Simulation summary

HSE06 ΔSCF on r2SCAN geometries predicts that C at the B position (C_B) in hexagonal boron nitride (at the measured lattice, charge +1, atom: B with 3 N at 1.42 to 1.49 Å, 2.5 Å from the defect) (remark: such values missed their lab check, which had only other elements) has a core-level B 1s binding-energy shift (relative to the perfect crystal) of 1.43 eV.
RPBE on r2SCAN+rVV10 geometries gives single In atom on freestanding pristine monolayer 1H-MoTe2 (remark: not checked against measurements) a barrier to pass through the sheet from where it lands of 3.34 eV.
PW6B95-D3(BJ)//ωB97X-D3(BJ) gives the gas-phase insertion MoO2F2 + SiH2 → MoO2(SiH2F)F (remark: the same calculation in ωB97M-V missed its lab check on transition metals' reaction enthalpies; a species has a lower, rearranged form) a reaction enthalpy at 298 K of -238.4 kJ/mol.
scalar-relativistic r2SCAN gives a pair of neutral H and Nb atoms in vacuum (lowest state found, impact parameter b = 0, vs. E_cm) (remark: not checked against measurements) a distance of closest approach (at 1 eV) of 1.208 Å, a distance of closest approach (at 3 eV) of 1.122 Å, a distance of closest approach (at 10 eV) of 0.949 Å, a distance of closest approach (at 30 eV) of 0.743 Å, a distance of closest approach (at 100 eV) of 0.519 Å and a distance of closest approach (at 300 eV) of 0.3342 Å.
transition-state theory on HSE06-D3(BJ)//r2SCAN+rVV10 gives the reaction aniline → NHPh* + H* (by N-H scission, opening one of the surface's Si-Si bonds) on Si(100)-(2×1) surface with one NH2 and one H per dimer and all NH2 groups aligned on one side of the row (at a gas pressure of 10 Pa, in a 1.18 nm² simulation cell) (remark: r2SCAN+rVV10 missed its lab check on sticking probabilities; the product can fall back, so it assumes a further step that takes 1 s; the saddle covers only part of the step) a log10 of the net rate per site in s⁻¹, ignoring competing reactions (150 °C) of -7.6, a log10 of the net rate per site in s⁻¹, ignoring competing reactions (250 °C) of -7.1, a log10 of the net rate per site in s⁻¹, ignoring competing reactions (350 °C) of -8.0 and a log10 of the net rate per site in s⁻¹, ignoring competing reactions (450 °C) of -8.8.
DFT (r2SCAN) gives a Ga atom (neighbours O at 1.87, 1.89, 1.92, 2.05 and 2.18 Å; nearest metal Zn at 3.08 Å; 2.62 Å from the defect) at interstitial H (charge +1; as a hydroxyl; nearest metals Ga at 2.4 Å, Zn at 2.4 Å, Ga at 2.6 Å, Ga at 3.1 Å and Ga at 3.2 Å) in amorphous Ga-Zn oxide (Ga:Zn = 5:1) (remark: such values missed their lab check; a learned potential made the glass) a quadrupole coupling C_Q of ⁷¹Ga of 16.1 MHz and a field-gradient asymmetry η of 0.02.
scalar-relativistic r2SCAN gives a pair of neutral Te and La atoms in vacuum (vs. E_cm, classical scattering on the repulsive part of V(r), lowest state found) (remark: not checked against measurements) a momentum-transfer cross section (at 100 eV) of 6.41 Å², a momentum-transfer cross section (at 300 eV) of 3.95 Å², a momentum-transfer cross section (at 1000 eV) of 2.16 Å² and a momentum-transfer cross section (at 3000 eV) of 1.14 Å².
r2SCAN+rVV10 on rev-vdW-DF2 geometries predicts that an ordered monolayer of the carboxylic acid C9H18O2 (R-COOH → RCOO* + ½ H2, R = octyl) on bare Ta(110) surface (packing density 4.35 molecules/nm², 1 per supercell) (remark: not checked against measurements) has a work function of the uncoated surface of 5.01 eV.
r2SCAN+rVV10 gives a 3-atom Al cluster on Ru(0001), with a full layer of H in fcc hollows (most stable three-dimensional or standing geometry) (remark: the heaped form may be barely stable, or a saddle) a shortest Al-Al distance within the cluster of 2.59 Å, a shortest distance to a surface H atom of 1.92 Å, a net Bader charge on the cluster of 2.53 e, a net Hirshfeld spin moment on the cluster of 0.6 μB and an adhesion energy against the free cluster frozen in this shape (positive if bound) of 5.16 eV.
r2SCAN+rVV10 gives the removal of one surface atom as GeBr2(g) on clean p(2×2)-reconstructed Ge(100) surface with asymmetric (buckled) dimers after uptake of 7.8 Br atoms/nm² (cell area 1.28 nm²) (remark: not checked against measurements; a rebuilt layer, which a real surface needn't reach; an upper bound) a removal energy (at the easiest site found, with any ligands taken from the surface) of 0.98 eV.
HSE06 on r2SCAN+rVV10 geometries gives Hf0.5Zr0.5O2 (T phase, P42/nmc symmetry) (on a (111) polar-phase template at -1% epitaxial strain, in its own energetically favored orientation, one Hf16Zr16O64 quasirandom configuration) (remark: not checked against measurements) a highest filled level relative to the polar Pca21 film's (aligned at the anions) of -0.14 eV and a lowest empty level relative to the polar Pca21 film's (aligned at the anions) of 0.05 eV.
HSE06 ΔSCF on r2SCAN+rVV10 geometries predicts that an F atom (bonded to Ta; F-Ta 1.84 Å) of intact adsorbed TaF5 on amorphous SiO2 surface at a coverage of 4.1 OH per nm² (θ = 0.69 nm⁻²) (remark: not checked against measurements; one small patch, and a learned potential made the glass; the surface is metastable, as it has a lower form) has a core-level F 1s binding-energy shift (relative to F bonded to Ta in gaseous TaF5, 1.84 Å from its heavy neighbour) of -1.39 eV.